Within LDA, NaInSe$_2$ [P$\bar{3}$m1, trigonal] ((0001)-plane biaxial strain: -3%, cell clamped out of plane) is found to have a ΔE vs. the undeformed cell of 19.04 meV per atom and an avg. in-plane stress (+ = tension) of -4.524 GPa. Mg$_4$SnSe$_2$Te$_3$ [R3m, rhombohedral] (ε$_{biax}$ = +1% in the (0001) plane) was studied in PET-OMat-S (machine-learned potential), where its ΔE vs. the undeformed cell equals 1.414 meV per atom and its avg. in-plane stress (+ = tension) equals 0.877 GPa. Sr2AsBr [R-3m] (under biaxial strain of +2.4% in the (0001) plane) was studied in PBEsol, where its ΔE vs. the undeformed cell equals 7.057 meV per atom and its avg. in-plane stress (+ = tension) equals 1.438 GPa. Within r2SCAN+rVV10, ZrTiS$_4$ [P$\bar{3}$m1, trigonal] (ε$_{biax}$ = -1.5% in the (0001) plane) is found to have a ΔE vs. the undeformed cell of 5.574 meV per atom and an avg. in-plane stress (+ = tension) of -2.781 GPa. Within LCBOP (force field), cubic diamond (carbon) (+4.5% [110]/[001] shear strain) is found to have a ΔE vs. the undeformed cell of 22.93 meV per atom and a τ$_{shear}$ of 30.37 GPa. ZrTiS$_6$ [Pm, monoclinic] (+5.4% [010]/[001] shear strain) was studied in rVV10, where its ΔE vs. the undeformed cell equals 3.340 meV per atom and its τ$_{shear}$ equals 0.941 GPa. MgHg$_3$ZnTe$_5$ [R3m, rhombohedral] (+2.4% strain along [11$\bar{2}$0], no Poisson relaxation) was studied in PBEsol, where its ΔE vs. the undeformed cell equals 3.675 meV per atom and its σ (uniaxial, tension positive) equals 1.472 GPa. Within Tersoff (force field), GeSi2 [Imma] (-3% biaxial strain in the (001) plane, other dimensions held) is found to have a ΔE vs. the undeformed cell of 25.76 meV per atom and an avg. in-plane stress (+ = tension) of -7.025 GPa. magnesium telluride [F$\bar{4}$3m, cubic] (+2.4% [110] uniaxial strain) was studied in PBEsol, where its ΔE vs. the undeformed cell equals 1.795 meV per atom and its σ (uniaxial, tension positive) equals 0.757 GPa. Within LDA, anatase titanium(IV) oxide (-0.8% [001] uniaxial strain) is found to have a ΔE vs. the undeformed cell of 0.237 meV per atom and a σ (uniaxial, tension positive) of -0.874 GPa. Within PBEsol, wolframite-type magnesium wolframate [P2/c, monoclinic] ((001)-plane biaxial strain: +1.6%, cell clamped out of plane) is found to have a ΔE vs. the undeformed cell of 5.244 meV per atom and an avg. in-plane stress (+ = tension) of 4.577 GPa. Within PBEsol, In2O3 [Pbcn] (-3% biaxial strain in the (010) plane) is found to have a ΔE vs. the undeformed cell of 20.79 meV per atom and an avg. in-plane stress (+ = tension) of -9.325 GPa.